Computed values

## atomic F on the Si/Ti-terminated C54-TiSi2(131) surface, axes a < b < c, 1.4 F atoms/nm², most stable site
rev-vdW-DF2 results
vibrational frequency of F in the fixed host (lowest of three modes): 91 cm⁻¹
vibrational frequency of F in the fixed host (middle of three modes): 105 cm⁻¹
vibrational frequency of F in the fixed host (highest of three modes): 566 cm⁻¹